Simulation summary

At the DFT-r2SCAN level, zirconium oxide (ZrO$_{2}$) (Pca2$_{1}$, No. 29) (polar orthorhombic structure, axes b < c < a, in tension along [100], other stresses relaxed) shows a lateral strain normal to both the tensile axis and [010] at 5.6% elongation of -0.2 %, a lateral strain normal to both the tensile axis and [010] at 6.2% elongation of 2.2 % and a lateral strain normal to both the tensile axis and [010] at 7.5% elongation of 2.4 %. At the DFT-PBEsol level, Co (Fm-3m, No. 225) (in tension along [110], other stresses relaxed) shows a lateral strain normal to both the tensile axis and [001] at 1% elongation of 0.0 %, a lateral strain normal to both the tensile axis and [001] at 2.5% elongation of 0.1 % and a lateral strain normal to both the tensile axis and [001] at 5% elongation of 0.5 %. At the DFT-r2SCAN level, titanium silicide (TiSi$_{2}$) (Cmcm, No. 63) (C49 structure, axes a < c < b, in tension along [100], other stresses relaxed) shows a lateral strain normal to both the tensile axis and [010] at 1% elongation of -0.3 %, a lateral strain normal to both the tensile axis and [010] at 2.5% elongation of -0.7 %, a lateral strain normal to both the tensile axis and [010] at 5% elongation of -1.3 %, a lateral strain normal to both the tensile axis and [010] at 7.5% elongation of -2.0 %, a lateral strain normal to both the tensile axis and [010] at 10% elongation of -2.6 % and a lateral strain normal to both the tensile axis and [010] at 12.5% elongation of -3.3 %. According to DFT-r2SCAN, an ordered alloy with zirconium at a site fraction x = 1/16 on the tungsten sublattice of W (Im-3m, No. 229) (neutral W15Zr cell of symmetry Pm-3m, in tension along [100], other stresses relaxed) has a lateral strain normal to both the tensile axis and [010] at 1% elongation of -0.3 %, a lateral strain normal to both the tensile axis and [010] at 2.5% elongation of -0.6 %, a lateral strain normal to both the tensile axis and [010] at 5% elongation of -1.3 %, a lateral strain normal to both the tensile axis and [010] at 7.5% elongation of -2.0 %, a lateral strain normal to both the tensile axis and [010] at 10% elongation of -2.7 % and a lateral strain normal to both the tensile axis and [010] at 12.5% elongation of -3.4 %. According to DFT-r2SCAN, zirconium carbide (ZrC) (Fm-3m, No. 225) (in tension along [111], other stresses relaxed) has a lateral strain ε$_{lat}$ parallel to [1-10] at 15% axial extension of -2.1 %. At the DFT-r2SCAN level, the Ti-Al compound TiAl (P4/mmm, No. 123) (L10 structure, under a constant hydrostatic tension of 2 GPa, in tension along [001], other stresses relaxed, stress and strain counted from the hydrostatic state) shows a lateral strain ε$_{lat}$ parallel to [100] at 1% axial extension of -0.3 % and a lateral strain ε$_{lat}$ parallel to [100] at 2.5% axial extension of -0.7 %. According to DFT-PBEsol, the Co-Fe compound CoFe (Pm-3m, No. 221) (in tension along [111], other stresses relaxed) has a lateral strain ε$_{lat}$ parallel to [1-10] at 15% axial extension of -3.2 % and a lateral strain ε$_{lat}$ parallel to [1-10] at 17.5% axial extension of -3.7 %. According to DFT-r2SCAN, an ordered alloy with silicon at a site fraction x = 1/8 on the phosphorus sublattice of indium phosphide (InP) (F-43m, No. 216) (neutral In8P7Si cell of symmetry F-43m, in tension along [111], other stresses relaxed) has a lateral strain ε$_{lat}$ parallel to [1-10] at 15% axial extension of -2.6 %, a lateral strain ε$_{lat}$ parallel to [1-10] at 17.5% axial extension of -2.6 %, a lateral strain ε$_{lat}$ parallel to [1-10] at 18.8% axial extension of -2.6 % and a lateral strain ε$_{lat}$ parallel to [1-10] at 20% axial extension of -2.4 %. At the DFT-r2SCAN level, aluminum phosphide (AlP) (F-43m, No. 216) (in tension along [110], other stresses relaxed) shows a lateral strain ε$_{lat}$ parallel to [001] at 1% axial extension of -0.5 %, a lateral strain ε$_{lat}$ parallel to [001] at 2.5% axial extension of -1.2 %, a lateral strain ε$_{lat}$ parallel to [001] at 5% axial extension of -2.5 %, a lateral strain ε$_{lat}$ parallel to [001] at 7.5% axial extension of -3.9 %, a lateral strain ε$_{lat}$ parallel to [001] at 10% axial extension of -5.3 % and a lateral strain ε$_{lat}$ parallel to [001] at 12.5% axial extension of -6.8 %. According to DFT-r2SCAN, chromium silicide (CrSi$_{2}$) (P6$_{2}$22, No. 180) (C40 structure, in tension along [2-1-10], other stresses relaxed) has a lateral strain normal to both the tensile axis and [0001] at 1% elongation of -0.1 %, a lateral strain normal to both the tensile axis and [0001] at 2.5% elongation of -0.2 %, a lateral strain normal to both the tensile axis and [0001] at 5% elongation of -0.3 %, a lateral strain normal to both the tensile axis and [0001] at 7.5% elongation of -0.4 %, a lateral strain normal to both the tensile axis and [0001] at 10% elongation of -0.4 % and a lateral strain normal to both the tensile axis and [0001] at 12.5% elongation of -0.4 %. At the DFT-r2SCAN level, platinum cobalt oxide (PtCoO$_{2}$) (R-3m, No. 166) (delafossite structure, in tension along [10-10], other stresses relaxed) shows a lateral strain ε$_{lat}$ parallel to [-12-10] at 1% axial extension of -0.4 %, a lateral strain ε$_{lat}$ parallel to [-12-10] at 2.5% axial extension of -0.9 %, a lateral strain ε$_{lat}$ parallel to [-12-10] at 5% axial extension of -1.6 %, a lateral strain ε$_{lat}$ parallel to [-12-10] at 7.5% axial extension of -2.1 %, a lateral strain ε$_{lat}$ parallel to [-12-10] at 10% axial extension of -2.4 % and a lateral strain ε$_{lat}$ parallel to [-12-10] at 12.5% axial extension of -2.8 %. According to DFT-r2SCAN, CdTe (F-43m) (in compression along [100], other stresses relaxed) has a lateral strain ε$_{lat}$ normal to the plane containing the load axis and [010] at 12% longitudinal compressive strain of 5.1 %, a lateral strain ε$_{lat}$ normal to the plane containing the load axis and [010] at 14% longitudinal compressive strain of 6.0 %, a lateral strain ε$_{lat}$ normal to the plane containing the load axis and [010] at 16% longitudinal compressive strain of 6.9 %, a lateral strain ε$_{lat}$ normal to the plane containing the load axis and [010] at 18% longitudinal compressive strain of 7.8 %, a lateral strain ε$_{lat}$ normal to the plane containing the load axis and [010] at 20% longitudinal compressive strain of 8.6 % and a lateral strain ε$_{lat}$ normal to the plane containing the load axis and [010] at 22% longitudinal compressive strain of 9.5 %. According to DFT-r2SCAN, cadmium selenide (CdSe) (F-43m, No. 216) (in tension along [100], other stresses relaxed) (remark: past the first instability in r2SCAN) has a lateral strain ε$_{lat}$ parallel to [010] at 42.5% axial extension of -11.7 %, a lateral strain ε$_{lat}$ parallel to [010] at 45% axial extension of -12.2 %, a lateral strain ε$_{lat}$ parallel to [010] at 47.5% axial extension of -13.0 %, a lateral strain ε$_{lat}$ parallel to [010] at 50% axial extension of -13.9 % and a lateral strain ε$_{lat}$ parallel to [010] at 52.5% axial extension of -15.8 %. According to DFT-r2SCAN, an ordered alloy with hafnium at a site fraction x = 1/16 on the ruthenium sublattice of Ru (P6$_{3}$/mmc, No. 194) (neutral Ru15Hf cell of symmetry P-6m2, in tension along [0001], other stresses relaxed) (remark: run without spin, though a magnetic state lies lower at the highest stress) has a lateral strain normal to both the tensile axis and [2-1-10] at 1% elongation of -0.2 %, a lateral strain normal to both the tensile axis and [2-1-10] at 2.5% elongation of -0.6 %, a lateral strain normal to both the tensile axis and [2-1-10] at 5% elongation of -1.1 %, a lateral strain normal to both the tensile axis and [2-1-10] at 7.5% elongation of -1.5 %, a lateral strain normal to both the tensile axis and [2-1-10] at 10% elongation of -1.9 % and a lateral strain normal to both the tensile axis and [2-1-10] at 12.5% elongation of -2.4 %. According to DFT-r2SCAN, the Al-Sc compound Al$_{3}$Sc (Pm-3m, No. 221) (L12 structure, in tension along [211], other stresses relaxed) has a lateral strain normal to both the tensile axis and [01-1] at 15% elongation of -3.0 %.